monoclinic HfTi2Ni2Si3 [Pm], neutral missing Ni atom (v_Ni) (3-fold site), 32-atom supercell by HSE06 → density of states within about 0.4 eV of the Fermi level 0.546 states/eV per atom
tetragonal TaCo3 [I4/mmm], substitutional Ir impurity at the Co site (Ir_Co) (site 3 of 3), 1 out of 24 by optPBE-vdW → density of states within about 0.4 eV of the Fermi level 1.224 states/eV per atom